Computed values

The recoil ejection of ZnCl from the surface of amorphous InGaZnO4 slab, bare before O was replaced by 2 Cl at 0.9 per nm² (kick along the outward normal to the group ZnCl as a whole with ligands that it shared with its neighbours, which has 2 Zn-O, 1 Zn-Cl and 1 Cl-Zn bonds to the surface and whose Zn lies 1.37 Å below the highest atom, 1.16 nm² cell at 0 K, one trajectory after a recoil of 12.04 eV) was studied in r2SCAN molecular dynamics (remark: a learned potential made the glass), where its sphere-integrated magnetic moment on the ZnCl fragment after 10.55 fs equals 0.00 μB, its sphere-integrated magnetic moment on the ZnCl fragment after 22.09 fs equals 0.00 μB, its sphere-integrated magnetic moment on the ZnCl fragment after 34.09 fs equals 0.00 μB, its sphere-integrated magnetic moment on the ZnCl fragment after 47.01 fs equals 0.00 μB, its sphere-integrated magnetic moment on the ZnCl fragment after 61.13 fs equals 0.00 μB and its sphere-integrated magnetic moment on the ZnCl fragment after 75.32 fs equals 0.00 μB.